With PBEsol, we obtain for the band of the bend of CH bonded to two C and Hf (mixed with the C-C stretch of CH bonded to two C and Hf; the 4th highest in wavenumber of 6 such; 2 modes per cell) at the reacting site after the step O-H* + O-Hf(C5H5)(NMe2)2* → (O)2Hf(C5H5)(NMe2)* + HNMe2 (earlier: HfCp(NMe2)3 binds at O-H and loses NMe2 as HNMe2) on OH-terminated amorphous SiO₂ (4.1 OH nm⁻²) (simulation cell of 1.5 nm²) (remark: not checked against measurements; one small patch, and a learned potential made the glass; the product may have lower forms; rough, from few k-points) an infrared intensity (per cell, summed over both in-plane directions) of 44 km/mol. With rev-vdW-DF2, we obtain for the band of the bend of GeH bonded to three Si (2 modes per cell) at the reacting site before the step Cl* + H* → HCl(g) (at the two atoms of one dimer (Si-Cl and Ge-H)) on slab of Si(001) with an otherwise unterminated 2×1 surface (simulation cell of 2.4 nm²) (remark: not checked against measurements) an infrared intensity (per cell, field normal to the surface) of 4.6 km/mol. With r2SCAN+rVV10, we obtain for the band of the C-H stretch of CH bonded to three C (mixed with the motion of the slab's own bonds; 16 modes per cell) on H-passivated diamond(111) with a single H on each top-layer C (simulation cell of 0.9 nm²) (remark: not checked against measurements) an infrared intensity (per cell, field normal to the surface) of 260 km/mol. With rev-vdW-DF2, we obtain for the band of the bend of CH bonded to two C and Ru (mixed with the C-C stretch of CH bonded to two C and Ru; the highest in wavenumber of 7 such; one mode per cell) at the reacting site after the step aniline → NHPh* + H* (aniline dissociates at a bond to H) on adsorbate-free Ru(0001) (simulation cell of 1.0 nm²) (remark: not checked against measurements; the product may have lower forms) an infrared intensity (per cell, field normal to the surface) of 0.5 km/mol. Calculations on the band of the bend of OH bonded to Hf (3 modes per cell) at the reacting site before the step O-H* + HfI4 → O-HfI3* + HI on hydroxyl-terminated monoclinic HfO₂(1̄11) with 2.3 terminal and 2.3 bridged OH per nm² (simulation cell of 1.3 nm²) with PBEsol (remark: not checked against measurements) yield an infrared intensity (per cell, field normal to the surface) of 61 km/mol. Calculations on the band of the symmetric Si-C stretch of CH3 bonded to Si (one mode per cell) at the reacting site after the step O-H* + SiMe3(NMe2) → O-SiMe3* + HNMe2 on hydroxylated monoclinic ZrO2(-111), with 4.5 bridging OH per nm² (1.3 nm² cell) with PBEsol (remark: not checked against measurements; the product may have lower forms) yield an infrared intensity (per cell, field normal to the surface) of 0.5 km/mol. With PBEsol, we obtain for the band of the umbrella of GeH3 bonded to Si (one mode per cell) at the reacting site after the step GeH4(g) → GeH3* + H* (at the two atoms of one dimer (bare Si and bare Si)) on clean Si0.25Ge0.75(001)-2×1 (simulation cell of 2.5 nm²) (remark: not checked against measurements; the product may have lower forms) an infrared intensity (per cell, field normal to the surface) of 86 km/mol. With PBEsol, we obtain for the band of the bend of OH bonded to three In (the lower in wavenumber of 2 such; 3 modes per cell) on hydroxyl-bearing (111) face of In₂O₃ (bixbyite structure) with 3.4 OH per nm² in bridging sites (simulation cell of 1.8 nm²) (remark: not checked against measurements) an infrared intensity (per cell, field normal to the surface) of 5.1 km/mol. Calculations on the band of the torsion of NH2 bonded to Mo (one mode per cell) at the reacting site after the step N-MoCl4* + NH3 → N-MoCl3(NH2)* + HCl (earlier: MoCl5 binds at N-H and loses Cl as HCl; one surface proton had also moved) on β-phase Si₃N₄ (0001) surface with areal densities of 6.0 NH₂/nm² and 6.0 NH/nm² (simulation cell of 1.5 nm²) with rev-vdW-DF2 (remark: not checked against measurements; the product may have lower forms; less sure, as it couples to atoms that were held) yield an infrared intensity (per cell, field normal to the surface) of 13 km/mol. With rev-vdW-DF2, we obtain for the band of the O-H stretch of OH bonded to three Y (6 modes per cell) on hydroxyl-bearing (111) face of Y₂O₃ (bixbyite structure) with 3.1 OH per nm² in bridging sites (simulation cell of 1.9 nm²) (remark: not checked against measurements) an infrared intensity (per cell, field normal to the surface) of 58 km/mol. Calculations on the band of the symmetric C-H stretch of CH3 bonded to C (3 modes per cell) at the reacting site after the step Ge-H* + Hf(NEtMe)4 → Ge-Hf(NEtMe)3* + HNEtMe on 2×1-reconstructed (100) face of germanium with one hydrogen atom chemisorbed on every dimer atom (simulation cell of 1.3 nm²) with PBEsol (remark: not checked against measurements; the product may have lower forms; rough, from few k-points) yield an infrared intensity (per cell, summed over both in-plane directions) of 20 km/mol. Calculations on the band of the C-H stretch of CH bonded to two C and Hf (the higher in wavenumber of 2 such; 4 modes per cell) at the reacting site after the step O-H* + Hf(MeCp)2Me(OMe) → O-Hf(MeCp)2(OMe)* + CH4 on (0001)-oriented α-Al₂O₃ with a hydroxylated surface (15.3 bridging OH sites/nm²) (simulation cell of 1.4 nm²) with PBEsol (remark: not checked against measurements; the product may have lower forms; rough, from few k-points) yield an infrared intensity (per cell, summed over both in-plane directions) of 95 km/mol.